Simulation summary

compound	space group	system	measured	method	remark	result
fcc Fe	Fm-3m	-1.5% uniaxial strain along [110], other dimensions held	unstrained Fe (γ, Fm-3m): ordered moment 0.7 μB (for Fe, neutron diffraction)	LDA (VWN)	-	electronic density of states near the Fermi level (within about 0.2 eV) 1.683 states/eV per atom; average Fermi velocity 2.435 10⁵ m/s; spin polarisation near the Fermi level -25.96 %; maximum spin magnetic moment on a single atom 2.461 Bohr magnetons
Sr2AlNbO6	P4/mmm, No. 123	-	-	DFT-LDA	doubtful	conduction-band effective mass 0.39 m₀
ScInS2	P63/mmc, No. 194	+1% biaxial strain in the (10-10) plane	-	DD-r2SCANH+SOC	-	theoretical smallest direct gap 2.391 eV
CuGe4Se3Te2	I4mm, No. 107	at 2 GPa	-	DFT (PBEsol)	-	electronic density of states near the Fermi level (within about 0.2 eV) 0.370 states/eV per atom
KRuBi2O6	R3, No. 146	-	-	DFT (PBEsol)	doubtful	maximum spin magnetic moment on a single atom 0.858 Bohr magnetons
Pb3Ge2O7	R-3c	-	-	SevenNet-0 (machine-learned potential)	-	second-order elastic constant C44 16.50 GPa; Voigt-Reuss-Hill Poisson ratio ν_VRH 0.310; polycrystalline longitudinal sound velocity 2.179 km s⁻¹; transverse sound velocity v_t of the polycrystalline aggregate 1.143 km s⁻¹; elastic Debye temperature θ_D 143.9 K
Sn2Ge5Se3Te4	Cm, No. 8	+1% biaxial strain in the (100) plane	-	HSE06 hybrid DFT	-	theoretical smallest direct gap 0.270 eV
W4Te7S	Pm, No. 6	-	-	r2SCAN+D3(BJ)	-	electronic density of states near the Fermi level (within about 0.4 eV) 0.227 states/eV per atom